Simulation summary

Crystal & System & Method & Remark & Integrated spin density in charge state -2 [μ_B] & Length of the shortest bond formed by the Zn atom, with O, charge state -2 [angstrom] & q$_{IAO}$(Zn), charge state -2 [e] \\
\hline
Zn substituting for Si near the a-SiO$_{2}$/a-InGaZnO$_{4}$ interface & d = 0.8 Å from interface 2 into a-SiO$_{2}$, local coordination 4 × O & hybrid DFT (HSE06) & one site in one model & 0.00 & 1.926 & 1.54 \\